With rev-vdW-DF2, we obtain for Ru(CO)5 adsorbed on Ru(0001) precovered with 7.5 NH per nm² (1.59 nm² cell) (remark: a ligand is bound by another atom than usual; an adsorbed state may be short-lived; it may split as it lands; the layer has a lower arrangement that the search missed) a net charge of the adsorbed species by Bader analysis of -1.47 e, an adsorption-induced work function change of 1.04 eV and a highest-frequency harmonic mode of the adsorbate of 1994 1/cm.
Calculations on MoCl$_5$ adsorbed on the clean β-Si$_3$N$_4$(0001) surface (molecularly adsorbed at 0.67 per nm²) with r2SCAN+rVV10 (remark: partly dissociated, with a bond stretched by over 18%; the gap nearly closes, so it's sensitive to the cell and method; the surface is metastable, as it has a lower form; at best metastable, as a reacted form is lower in r2SCAN+rVV10) yield a net charge of the adsorbed species by Bader partitioning of -0.62 e, a vacuum level shift ΔE$_{vac}$ due to adsorption of -0.11 eV and an absolute net spin population of the adsorbate from Hirshfeld analysis of 2.05 μB.
Calculations on SiH2I2 adsorbed on hydroxylated β-Ga2O3(010), with 5.8 terminal OH and 5.8 bridging OH per nm² (coverage 0.73 per nm², intact) with r2SCAN+rVV10 (remark: at best metastable, as a reacted form is lower in r2SCAN+rVV10) yield a net charge of the adsorbed species by Bader partitioning of 0.05 e and a vacuum level shift ΔE$_{vac}$ due to adsorption of 0.03 eV.
With rev-vdW-DF2, we obtain for Zn(C$_2$H$_5$)$_2$Cl adsorbed on the W(110) surface (remark: a bond is so stretched that an adsorbate may be little more than its pieces; some starts fell apart, so it may be short-lived) a net charge of the adsorbed species by Bader analysis of -0.48 e, a work function change upon adsorption at one adsorbate per 1.14 nm² of -0.87 eV and a highest-frequency harmonic mode of the adsorbate of 3012 1/cm.
With rev-vdW-DF2, we obtain for the cyclo-C(CH$_2$CH$_3$)CH(O)CHCHCH adsorption structure on Rh(100) a net charge of the adsorbed species by Bader analysis of -0.57 e, a work function change upon adsorption at one adsorbate per 1.16 nm² of -0.91 eV and a highest-frequency harmonic mode of the adsorbate of 3068 1/cm.
With r2SCAN+rVV10, we obtain for AlEt3 adsorbed on Si(111), with one Cl on each top Si atom (molecularly adsorbed at 0.87 per nm²) a net charge of the adsorbed species by Bader partitioning of 0.01 e and a vacuum level shift ΔE$_{vac}$ due to adsorption of 0.07 eV.
Calculations on GaMe3 adsorbed on fluorinated hexagonal La2O3(0001), with 15.0 F per nm² (coverage 0.83 per nm², intact) with r2SCAN+rVV10 (remark: one of several forms of this termination; the surface is metastable, as it has a lower form) yield a net charge of the adsorbed species by Bader partitioning of 0.03 e and a vacuum level shift ΔE$_{vac}$ due to adsorption of -0.13 eV.
Calculations on SiN(C(CH$_3$)(NCH$_3$))(CH$_3$) on the Ni/Si-terminated (010) surface of NiSi (axes b < a < c) with rev-vdW-DF2 yield a net charge of the adsorbed species by Bader analysis of -0.06 e, a work function change upon adsorption at one adsorbate per 1.16 nm² of -1.74 eV and a highest-frequency harmonic mode of the adsorbate of 3075 1/cm.